Computed values

1. In2AuAg5 in Pbam: DFT (r2SCAN) interband contribution to ε2 at 3 eV 4.4, interband contribution to ε2 at 5 eV 3.6
2. Ag4Au4Ga in I4/mmm: DFT (r2SCAN) interband contribution to ε2 at 3 eV 5.8, interband contribution to ε2 at 5 eV 4.2
3. In4Zr3Sc in P4/mmm: DFT (r2SCAN) interband contribution to ε2 at 3 eV 16, interband contribution to ε2 at 5 eV 12
4. Rh3V2Nb in P4/mmm: DFT (r2SCAN) interband contribution to ε2 at 3 eV 23, interband contribution to ε2 at 5 eV 10
5. Pt4Ni4V in I4/mmm: DFT (r2SCAN) interband contribution to ε2 at 0.5 eV 77, interband contribution to ε2 at 0.75 eV 71, interband contribution to ε2 at 1 eV 67, interband contribution to ε2 at 1.25 eV 61, interband contribution to ε2 at 1.5 eV 54, interband contribution to ε2 at 2 eV 36
6. Ga2PtZr2 in P4/mbm: DFT (r2SCAN) interband contribution to ε2 at 0.5 eV 18, interband contribution to ε2 at 0.75 eV 22, interband contribution to ε2 at 1 eV 26, interband contribution to ε2 at 1.25 eV 26, interband contribution to ε2 at 1.5 eV 26, interband contribution to ε2 at 2 eV 20
7. In2AuNa3 in Fd-3m: DFT (r2SCAN) interband contribution to ε2 at 3 eV 11, interband contribution to ε2 at 5 eV 2.3
8. Zn6Sr2Ge3 in P-62m: DFT (r2SCAN) interband contribution to ε2 at 0.5 eV 9.3, interband contribution to ε2 at 0.75 eV 10, interband contribution to ε2 at 1 eV 19, interband contribution to ε2 at 1.25 eV 19, interband contribution to ε2 at 1.5 eV 15, interband contribution to ε2 at 2 eV 19
9. In6IrRh5 in P2/m: DFT (r2SCAN) interband contribution to ε2 at 3 eV 10, interband contribution to ε2 at 5 eV 8.1
10. CoNi2S4 in Imma: DFT (r2SCAN) interband contribution to ε2 at 3 eV 12, interband contribution to ε2 at 5 eV 4.7
11. Pd2NbTe3 in P21/m: r2SCAN+rVV10 interband contribution to ε2 at 3 eV 14, interband contribution to ε2 at 5 eV 6.5
12. IrZr5 in C2/m: DFT (r2SCAN) interband contribution to ε2 at 3 eV 15, interband contribution to ε2 at 5 eV 11
13. FeRh3Ga2 in P4/mmm: DFT (r2SCAN) interband contribution to ε2 at 3 eV 18, interband contribution to ε2 at 5 eV 5.8
14. Ga2Mg3Y2 in C2/m: DFT (r2SCAN) interband contribution to ε2 at 0.5 eV 55, interband contribution to ε2 at 0.75 eV 46, interband contribution to ε2 at 1 eV 36, interband contribution to ε2 at 1.25 eV 21, interband contribution to ε2 at 1.5 eV 19, interband contribution to ε2 at 2 eV 17
15. Sn2CuBaS4 in Cmcm: DFT (r2SCAN) interband contribution to ε2 at 3 eV 11, interband contribution to ε2 at 5 eV 8.4
16. BiSn2Au3 in P21/m: DFT (r2SCAN) interband contribution to ε2 at 0.5 eV 174, interband contribution to ε2 at 0.75 eV 82, interband contribution to ε2 at 1 eV 53, interband contribution to ε2 at 1.25 eV 48, interband contribution to ε2 at 1.5 eV 37, interband contribution to ε2 at 2 eV 18